TiHfTe4 (P2/m)
functional: HSE
calculated band gap with SOC: 0.00 eV

Ag2PSe3 (P212121)
functional: HSE
calculated band gap Eg: 1.87 eV